Q: What does MACE-MPA-0 (machine-learned potential) give for Nb5Zr (space group P2/m, No. 10) ([010] axis strained uniaxially by +1.5%)?
A: The energy relative to the unstrained cell is 0.565 meV/atom and the uniaxial stress, positive in tension is 0.601 GPa.

Task: estimate the GGA-PBEsol result for Cl3La2N (space group Ibam, No. 72) ((001) biaxial strain, ε = -0.5%).
Answer: energy relative to the unstrained cell 0.414 meV/atom and mean in-plane stress, positive in tension -0.476 GPa

Task: estimate the DFT-LDA result for Al4As4In3P3 (space group R3m, No. 160) ([0001] axis strained uniaxially by +1.6%) (remark: doubtful: it includes the strain energy of another functional's geometry).
Answer: energy relative to the unstrained cell 4.219 meV/atom

Q: What does EAM (force field) give for D023 ZrAl3 (space group I4/mmm) (-1% biaxial strain in the (001) plane)?
A: The energy relative to the unstrained cell is 0.401 meV/atom and the mean in-plane stress, positive in tension is -0.383 GPa.

Q: What does GGA-PBEsol give for Be2Ge2Pb (space group P4/nmm, No. 129) (uniaxial [100] strain of +4.5%, laterally clamped)?
A: The energy relative to the unstrained cell is 9.900 meV/atom and the uniaxial stress, positive in tension is 3.820 GPa.

Task: estimate the MACE-MPA-0+D3(BJ) (machine-learned potential) result for BiCdClO2 (space group P2_1/m, No. 11) ([001] axis strained uniaxially by -0.5%).
Answer: energy relative to the unstrained cell 0.113 meV/atom and uniaxial stress, positive in tension -0.381 GPa

Q: What does rigid-ion Morse (force field) give for AlO3Sc (space group R3, No. 146) ((0001) biaxial strain, ε = -0.5%)?
A: The energy relative to the unstrained cell is 0.716 meV/atom and the mean in-plane stress, positive in tension is -2.293 GPa.

Task: estimate the PET-OMAD-S (machine-learned potential) result for O4RuV (space group P2_1/c, No. 14) ((001) biaxial strain, ε = -1%).
Answer: energy relative to the unstrained cell 2.853 meV/atom and mean in-plane stress, positive in tension -5.043 GPa

Q: What does GGA-PBE give for Sr2TiHfO6 (space group Amm2) (+2% biaxial strain in the (001) plane, other dimensions held)?
A: The energy relative to the unstrained cell is 10.85 meV/atom and the mean in-plane stress, positive in tension is 6.493 GPa.

Task: estimate the rigid-ion Morse (force field) result for Ba2SrTi3O9 (space group P4/mmm) (+1% uniaxial strain along [001], other dimensions held).
Answer: energy relative to the unstrained cell 0.879 meV/atom and uniaxial stress, positive in tension 2.213 GPa

Q: What does DFT-LDA give for Ge5Si3 (space group Cm) (+2% biaxial strain in the (001) plane)?
A: The energy relative to the unstrained cell is 8.519 meV/atom and the mean in-plane stress, positive in tension is 3.098 GPa.

Q: What does r²SCAN give for Zn4SnSiO8 (space group F-43m) (+3.6% shear strain between [110] and [001])?
A: The energy relative to the unstrained cell is 3.104 meV/atom and the shear stress is 2.596 GPa.